First-principles data

DFT-HSE06 gives MgInCl$_3$ (R-3) a theoretical E$_g$ (direct) of 3.86 eV.